First-principles data

When the reaction O-Si(OH)(OEt)2* + H2O → O-Si(OH)2(OEt)* + EtOH (co-reactant's ligand exchange; following O-H* + Si(OEt)4 → O-Si(OEt)3* + EtOH and then O-Si(OEt)3* + H2O → O-Si(OH)(OEt)2* + EtOH; the grafted Si is bonded to one O of the surface) on low-cristobalite SiO2(101) carrying 4.9 single (Q³) SiOH groups per 100 Å² (cell area 1.63 nm²) is calculated with transition-state theory on HSE06-D3(BJ)//r²SCAN+rVV10 with a ωB97M-V cluster correction (remark: r2SCAN+rVV10 missed its lab check on barriers; a higher saddle may lie on the way), the log10 of the first-order rate constant in s⁻¹ for barrier crossing from the adsorbed state at 300 °C is 0.4 and the log10 of the first-order rate constant in s⁻¹ for barrier crossing from the adsorbed state at 400 °C is 2.1.